Computed values

Calculations on NaIO3 [R3c, rhombohedral] with r2SCAN meta-GGA yield a mass per unit volume of 4.22 g cm⁻³, a formation energy with respect to competing phases of 32 meV atom⁻¹ and an atomization energy per atom of 3.10 eV per atom. In the lab, NaIO3 (orthorhombic, Pnma) shows a density of 4.277 g/cm³ (290.65 K).